| Compound | Space group | System | Functional | WF [eV] |
|---|---|---|---|---|
| rhombohedral Ni$_{3}$Pt$_{3}$Fe (11$\bar{2}$0) | No. 160 | thickness t = 4.0 Å | DFT-r2SCAN | 4.6 |